low-density non-crystalline InGaZnO₄ (mass density 5.24 g/cm³), Zn atom (bonded to 4 O; 3.59 Å from the defect) at interstitial H (charge -1; as a hydroxyl; nearest metals Ga at 2.5 Å, In at 2.6 Å, In at 2.8 Å, In at 2.8 Å and In at 3.1 Å)
functional: r2SCAN
remark: not checked against measurements; a learned potential made the glass; metals trap two of the electrons, and in HSE06 such forms are almost never as stable as charge +1; without the cell's charged background, about 0.2 eV higher per unit of positive charge; with the core hole its sign may differ
initial-state Zn 1s binding-energy shift (relative to its element's mean in the defect-free film): 0.17 eV
initial-state Zn 1s binding-energy shift (relative to the same atom without the defect): -0.13 eV

amorphous In-Zn oxide (In:Zn = 1:5), Zn atom (bonded to 4 O; 3.48 Å from the defect) at interstitial H (charge -1; as H on metal; nearest metals Zn at 1.7 Å, Zn at 1.9 Å, Zn at 2.3 Å, Zn at 2.6 Å and Zn at 3.1 Å)
functional: r2SCAN
remark: not checked against measurements; a learned potential made the glass; usually not the lowest form at this charge; without the cell's charged background, about 0.2 eV higher per unit of positive charge; with the core hole its sign may differ
initial-state Zn 1s binding-energy shift (relative to its element's mean in the defect-free film): 0.23 eV
initial-state Zn 1s binding-energy shift (relative to the same atom without the defect): 0.07 eV

amorphous InGaZnO_x (In/Ga/Zn molar ratio 1/1/2), Zn atom (bonded to 4 O; 3.84 Å from the defect) at interstitial H (charge +1; as a hydroxyl; nearest metals Ga at 2.4 Å, Zn at 2.5 Å, Ga at 3.2 Å, In at 3.3 Å and In at 3.6 Å)
functional: r2SCAN
remark: not checked against measurements; a learned potential made the glass; without the cell's charged background, about 0.2 eV higher per unit of positive charge; with the core hole its sign may differ
initial-state Zn 1s binding-energy shift (relative to its element's mean in the defect-free film): 0.01 eV
initial-state Zn 1s binding-energy shift (relative to the same atom without the defect): -0.16 eV

amorphous Ga-Zn oxide (Ga:Zn = 1:2), Zn atom (bonded to 4 O and 1 H; to 4 O without the defect; 1.79 Å from the defect) at interstitial H (charge -1; as H on metal; nearest metals Zn at 1.6 Å, Zn at 1.8 Å, Ga at 2.8 Å, Ga at 2.9 Å and Ga at 3.1 Å)
functional: r2SCAN
remark: not checked against measurements; a learned potential made the glass; usually not the lowest form at this charge; without the cell's charged background, about 0.2 eV higher per unit of positive charge; with the core hole its sign may differ
initial-state Zn 1s binding-energy shift (relative to its element's mean in the defect-free film): 0.04 eV
initial-state Zn 1s binding-energy shift (relative to the same atom without the defect): -0.14 eV

amorphous InGaZnO_x (In/Ga/Zn molar ratio 10/1/1), Zn atom (bonded to 4 O; 2.83 Å from the defect) at an O vacancy holding one H (charge -1; as H on metal; the missing O was bonded to 3 In; nearest metals Ga at 1.6 Å, In at 2.1 Å, In at 2.1 Å, In at 2.2 Å and In at 3.9 Å)
functional: r2SCAN
remark: not checked against measurements; a learned potential made the glass; it may ionize in a larger cell; metals trap two of the electrons, and in HSE06 such forms are almost never as stable as charge +1; without the cell's charged background, about 0.2 eV higher per unit of positive charge; with the core hole its sign may differ
initial-state Zn 1s binding-energy shift (relative to its element's mean in the defect-free film): 0.28 eV
initial-state Zn 1s binding-energy shift (relative to the same atom without the defect): 0.02 eV

amorphous InGaZnO_x (In/Ga/Zn molar ratio 1/3/6), Zn atom (bonded to 4 O; 2.89 Å from the defect) at interstitial H (charge -1; as a hydroxyl; nearest metals Zn at 2.4 Å, Zn at 2.7 Å, In at 2.7 Å, In at 2.7 Å and In at 2.8 Å)
functional: r2SCAN
remark: not checked against measurements; a learned potential made the glass; metals trap two of the electrons, and in HSE06 such forms are almost never as stable as charge +1; includes a lasting rearrangement of the glass; without the cell's charged background, about 0.2 eV higher per unit of positive charge; with the core hole its sign may differ
initial-state Zn 1s binding-energy shift (relative to its element's mean in the defect-free film): -0.28 eV
initial-state Zn 1s binding-energy shift (relative to the same atom without the defect): 0.02 eV

amorphous InGaZnO_x (In/Ga/Zn molar ratio 1/1/4), Zn atom (bonded to 4 O; 2.43 Å from the defect) at interstitial H (charge -1; as H on metal; nearest metals Zn at 1.7 Å, Zn at 1.8 Å, Zn at 2.4 Å, Zn at 2.6 Å and Zn at 2.6 Å)
functional: r2SCAN
remark: not checked against measurements; a learned potential made the glass; usually not the lowest form at this charge; without the cell's charged background, about 0.2 eV higher per unit of positive charge; with the core hole its sign may differ
initial-state Zn 1s binding-energy shift (relative to its element's mean in the defect-free film): -0.34 eV
initial-state Zn 1s binding-energy shift (relative to the same atom without the defect): -0.14 eV

amorphous In-Zn oxide (In:Zn = 1:1), Zn atom (bonded to 4 O; 3.90 Å from the defect) at interstitial H (charge -1; as a hydroxyl; nearest metals Zn at 2.7 Å, In at 2.7 Å, In at 2.8 Å, Zn at 2.8 Å and In at 3.0 Å)
functional: r2SCAN
remark: not checked against measurements; a learned potential made the glass; it may ionize in a larger cell; metals trap two of the electrons, and in HSE06 such forms are almost never as stable as charge +1; includes a lasting rearrangement of the glass; without the cell's charged background, about 0.2 eV higher per unit of positive charge; with the core hole its sign may differ
initial-state Zn 1s binding-energy shift (relative to its element's mean in the defect-free film): 0.13 eV
initial-state Zn 1s binding-energy shift (relative to the same atom without the defect): 0.14 eV